DFT results

the gas-phase reaction CH3CH2CH3 → C2H5 + CH3 by a collision-limit estimate on PBE0-D3(BJ) with Lindemann falloff (remark: not checked against measurements) -> log10(k_max / s⁻¹) at 300 °C in 100 Pa N2, with k_max an upper bound on the rate constant -13.5